Simulation summary

Task: estimate the PBE result for InB4P5 [Cm].
Answer: ⟨dNN⟩ (In site, 4-fold coordination) 2.449 Å